Formula, Space group, System, Method, Volume [Å³ per atom]
KMoO₄, "I4₁/a, #88", -, DFT-PBE, 17.2
ordered Si₀.₅Ge₀.₃Sn₀.₂, "R3m, #160", +0.75% biaxial strain in the (0001) plane, DFT-PBE, 24.5
CuSeO₄, "Cmcm, #63", -, DFT-PBEsol, 11.9
Mo₂Al, "Fm3̄m, #225", -, PET-OMat-S (machine-learned potential), 17.6
HfGeSi₂O₈, "Imm2, #44", at 20 GPa, DFT-PBEsol, 8.9
Sr₂PbSnO₆, "P4/mmm, #123", -, DFT-PBE, 14.8
Al₃V₃N₈, "R3̄m, #166", -, DFT-PBE, 9.8
Nb₄C₃Si MAX phase, -, -1% uniaxial strain along [0001], SevenNet-0 (machine-learned potential), 12.8